DFT results

At the GGA-PBEsol level, TcReB4 [C2/m, No. 12] ((001)-plane biaxial strain: -0.75%) shows a d_max from Re to its first coordination shell of 2.242 Å and a (001) out-of-plane strain of 0.378 %.